{"compound": "W(110) (bare) against a-Si3N4 terminated by NH2 at 4.3 per nm² and NH at 4.3 per nm²", "system": "initial uptake of tetrakis(dimethylamido)molybdenum after the inhibitor aniline (100 Pa; a full layer wherever it stays), gas-phase precursor at a pressure of 10 Pa", "method": "transition-state theory on optB88-vdW//r2SCAN+rVV10 (no better than guessing on published processes)", "remark": "r2SCAN+rVV10 missed its lab check on sticking probabilities; first steps on ideal surfaces, not a film's selectivity; one patch of a glass that a learned potential made; the reference surface relaxed to a lower form; the slab has a lower form; this approach missed its lab check on selectivity; uptake on W(110) may be too high", "log10 of the relative uptake rate on W(110) versus Si3N4 at 150 °C": -1.9, "log10 of the relative uptake rate on W(110) versus Si3N4 at 250 °C": -2.2, "log10 of the relative uptake rate on W(110) versus Si3N4 at 350 °C": -2.4}